| crystal | system | functional | remark | calculated mean energy of the impurity band in the gap (above the valence band edge) [eV] | calculated bottom of the impurity band in the gap (above the valence band edge) [eV] | calculated top of the impurity band in the gap (above the valence band edge) [eV] | filling of the impurity band in the gap [%] | share on Ga of the impurity band in the gap [%] | share on Ga's neighbors of the impurity band in the gap [%] |
|---|---|---|---|---|---|---|---|---|---|
| diamond (Fd-3m) with 3.12% of the C atoms replaced by Ga (5.5×10²¹ cm⁻³) | periodic array of neutral dopants, at the undoped r2SCAN lattice, no spin-orbit coupling | HSE06 on r2SCAN geometries | not checked against measurements; its carriers are neither clearly free nor bound; the valence band edge is ill-defined | 0.39 | -0.25 | 1.13 | 57 | 21 | 33 |